Fe (space group Im-3m, cubic), (100) cleavage through a layer of substitutional P on Fe sites, P coverage 3.22 atoms nm⁻² or 1 per 4 primitive 1×1 cells of the plane, no net cell charge, cut through a 1.39 Å interlayer gap, P embedded in the bulk before separation | PBEsol | Bader charge on P -0.59 e | minimum P-Fe distance 2.392 angstrom | P magnetic moment 0.02 μ_B | expansion perpendicular to the sheet -0.03 angstrom
P atom inserted into amorphous Ta4N, initially placed in the largest voids and relaxed, averaged over sites | r2SCAN (remark: a learned potential made the glass) | P Bader charge at the local minimum -1.57 e | QTAIM atomic volume of P at the equilibrium position 17.7 Å3 | local magnetic moment of P in the relaxed position 0 μ_B | distance from P to its nearest neighbor at rest 2.48 angstrom
P on W's site in amorphous WSi2, mean over sites | r2SCAN (remark: a learned potential made the glass) | Bader charge of P -1.24 e | volume of the Bader basin of P 17.6 Å3 | μ(P) 0 μ_B | nearest-neighbor distance of P 2.29 angstrom